Calculated properties

When CaF2-type NiSi2 is calculated with DFT-HSE06, the lowest zone-center optical phonon frequency (negative if imaginary) is 312.1 cm⁻¹.
We ran HISS on FeIr7 (Fm-3m) (remark: not the ground state) and found that its volume is 13.8 Å3/atom.
We ran DFT (LDA) on CrGa2 (P6/mmm) and found that its formation energy is 0.19 eV/atom.
We ran DFT-r2SCAN on Co4HfZrGe4 (Cmmm) and found that its Hf–neighbour distance averaged over the 16 closest atoms is 3.032 Å.